{"compound": "Cs2SnSe3", "space_group": "C2/m, #12", "system": "Sr-for-Cs substitution (Sr_Cs) (7-fold site), dopant: Sr, 8.33%", "method": "HSE06@PBE", "computed largest energy gap near the Fermi level [eV]": 1.657, "computed E_gap (HOMO-LUMO) [eV]": 0.590, "total spin magnetic moment of the cell [μ_B]": 1, "maximum atom-resolved spin moment [μ_B]": 0.127}
{"compound": "LiCNS", "space_group": "P63mc, #186", "method": "PBEsol", "computed largest energy gap near the Fermi level [eV]": 4.165, "computed E_gap (HOMO-LUMO) [eV]": 4.165}